r2SCAN ΔSCF on r2SCAN+rVV10 geometries gives a surface In atom (bonded to 4 O, and to Cl of the adsorbate; 1.2 Å below the adsorbate-free surface's top heavy atom) beside intact adsorbed HfCl4 on bare amorphous InGaZnO4 (coverage 0.86 per nm²) (remark: its lab check passed, but had no case like this; one small patch, and a learned potential made the glass) a ΔBE(In 3d5/2) vs. the substrate peak of 0.30 eV, an initial-state part of BE(In 3d5/2) − BE(substrate In 3d5/2) of 0.23 eV and a final-state contribution to the In 3d5/2 core-level shift relative to the substrate peak of 0.07 eV.